DFT results

Q: What does rev-vdW-DF2 give for CoH(PF$_3$)$_4$ on Al/Co-terminated CoAl(110)?
A: The longest Co-P bond length within the adsorbate is 2.08 Å, the longest F-P bond length within the adsorbate is 1.58 Å and the Co-H bond length within the adsorbate is 1.51 Å.